DFT results

- HfTiCu₄Al₂ (space group P4/mmm): DFT (r2SCAN) shear elastic modulus 64.2 GPa, Young's modulus (Y) 168 GPa, Poisson ratio 0.31, density 7.92 g/cm^3, bulk modulus of elasticity 148 GPa, elastic anisotropy (universal index) 1.3
- RuIrP (space group F-43m): DFT (r2SCAN) shear elastic modulus 84.7 GPa, Young's modulus (Y) 231 GPa, Poisson ratio 0.36, density 12.7 g/cm^3, bulk modulus of elasticity 283 GPa, elastic anisotropy (universal index) 3.0
- HfTiPd₂Sn₂ (space group Pm): DFT (r2SCAN) shear elastic modulus 58.0 GPa, Young's modulus (Y) 152 GPa, Poisson ratio 0.31, density 9.20 g/cm^3, bulk modulus of elasticity 133 GPa, elastic anisotropy (universal index) 0.19
- YAgZn (space group P6₃/mmc): DFT (r2SCAN) shear elastic modulus 20.7 GPa, Young's modulus (Y) 56.4 GPa, Poisson ratio 0.37, density 6.91 g/cm^3, bulk modulus of elasticity 62.7 GPa, elastic anisotropy (universal index) 1.1
- In₅Ga₄Sn (space group Cm): DFT (r2SCAN) shear elastic modulus 8.9 GPa, Young's modulus (Y) 25.0 GPa, Poisson ratio 0.41, density 6.75 g/cm^3, bulk modulus of elasticity 43.8 GPa, elastic anisotropy (universal index) 9.7
- CaBi₂O₄ (space group C2/m): DFT (r2SCAN) shear elastic modulus 28.5 GPa, Young's modulus (Y) 71.9 GPa, Poisson ratio 0.26, density 7.15 g/cm^3, bulk modulus of elasticity 46.0 GPa, elastic anisotropy (universal index) 1.9
- Ca2PtGe (space group P21/m): DFT (r2SCAN) shear elastic modulus 20.1 GPa, Young's modulus (Y) 53.5 GPa, Poisson ratio 0.33, density 5.83 g/cm^3, bulk modulus of elasticity 50.3 GPa, elastic anisotropy (universal index) 0.80
- rock-salt LuS (space group Fm-3m): DFT (r2SCAN) shear elastic modulus 50.3 GPa, Young's modulus (Y) 131 GPa, Poisson ratio 0.30, density 8.92 g/cm^3, bulk modulus of elasticity 111 GPa, elastic anisotropy (universal index) 3.7
- Sc₂GaP (space group Cmcm): DFT (r2SCAN) shear elastic modulus 51.7 GPa, Young's modulus (Y) 130 GPa, Poisson ratio 0.26, density 4.07 g/cm^3, bulk modulus of elasticity 88.1 GPa, elastic anisotropy (universal index) 0.93
- NiSe (space group R3m): DFT (r2SCAN) shear elastic modulus 51.3 GPa, Young's modulus (Y) 125 GPa, Poisson ratio 0.22, density 7.12 g/cm^3, bulk modulus of elasticity 73.7 GPa, elastic anisotropy (universal index) 0.26; vs observed: density 7.23 g/cm³ (mäkinenite)
- La₃YFe₄O₁₂ (space group Pm): r2SCAN+U shear elastic modulus 84.1 GPa, Young's modulus (Y) 218 GPa, Poisson ratio 0.30, density 6.36 g/cm^3, bulk modulus of elasticity 179 GPa, elastic anisotropy (universal index) 0.10
- Li₆NBr₃ (space group Ibca): DFT (r2SCAN) shear elastic modulus 13.9 GPa, Young's modulus (Y) 35.4 GPa, Poisson ratio 0.27, density 2.65 g/cm^3, bulk modulus of elasticity 25.6 GPa, elastic anisotropy (universal index) 0.25